* LiBr(100)/GeS(001) stack: r2SCAN+rVV10 work of separation 0.15 J/m², shortest distance across 2.98 Å, interface dipole 0.03 eV
* NiSb(10-11)/MnPt(001) stack: r2SCAN+rVV10 work of separation 3.27 J/m², shortest distance across 2.56 Å, contact potential -0.71 eV